formula, symmetry, case, theory, remark, result
SrBaSi, F-43m, "point defect Vac(Ba)⁰, 24-atom supercell, referenced to the pure elements", DFT-r2SCAN, -, formation energy 2.4 eV
TiScGe4, -, "(010) thin film, approximately 9 Å thick, indexed in the ordered unit cell, with Lu on the outermost Sc sites", optB88-vdW, -, calculated band gap 0.0 eV
barium vanadium trisulfide, Cmc2_1, -, DFT-HSE06, -, largest spin moment on one atom 1.072 μB
CuYSrSTe2, Cmcm, -, DFT-HSE06, -, calculated band gap 1.3 eV
LuYSi2, Pm, -, r2SCAN+SOC, -, volume 21 Å³/atom
Tl5Te3, I4/mcm, "point defect Se(Te) (10-fold site), site fraction 1/12", DFT-PBEsol, -, density of states within about 0.4 eV of the Fermi level 0.371 states/eV per atom
Cu2YLiP2, -, "(10-10) thin film, roughly 14 angstroms thick", DFT-PBEsol, -, work function 4.6 eV
FeMn2, C2/c, -, MEAM (force field), -, bulk modulus 143 GPa
Pt5S3Se6Te, P3m1, -, GFN1-xTB (tight binding), -, density of states within about 0.4 eV of the Fermi level 0.296 states/eV per atom
lanthanum diselenide, Pma2, "point defect P(Se) (site 1 of 4), site fraction 1/16", DFT (LDA), -, calculated gap between filled and empty levels 0.000 eV
La2AsTe, R-3m, "point defect Pb(As), 25% Pb substitution", r2SCAN+SOC, -, density of states within about 0.4 eV of the Fermi level 0.402 states/eV per atom
MoCs2Br6, Fm-3m, "point defect Se(Br), site fraction 1/24", DFT-r2SCAN, -, lattice constant a 10.84 Å; mean distance from the doped site to its nearest neighbour 2.255 Å; change in volume per atom 0.564 %
CeIrAlH2, P63/mmc, "N substituting for H, 1 in 12", DFT-PBEsol, doubtful, net spin moment of the cell 2.439 μB
Zn4Pt5W, P4/mmm, "(101) face, t_film = 5.5 Å", DFT-PBEsol, -, mean distance to the nearest neighbour 2.555 Å; distance between the film's outermost nuclei 6.581 Å; shortest distance between two atoms 2.530 Å
SnW2MoS8, P-6m2, "Nb substituting for Mo, 1 in 4", HSE06+D3(BJ), -, calculated gap between filled and empty levels 0.000 eV
GaZn2CuY4, R-3m, -, DFT-PBEsol, without LO-TO splitting, highest zone-center phonon 168 cm-1